Compound  Symmetry  Case  Method  Combined contribution of all niobium atoms to the net spin magnetisation [electrons]  Combined contribution of all oxygen atoms to the net spin magnetisation [electrons]  Combined contribution of all strontium atoms to the net spin magnetisation [electrons]  Combined contribution of all zirconium atoms to the net spin magnetisation [electrons]
monoclinic ZrO$_2$  P2$_1$/c  Nb-on-Zr substitution neighboring a Sr-on-Zr substitution (Nb$_{\mathrm{Zr}}$–Sr$_{\mathrm{Zr}}$), defect charge -2, electron spin 1/2, point symmetry ~C1  DD-PBE0 on HSE06 geometries  0.74  0.20  0.00  0.06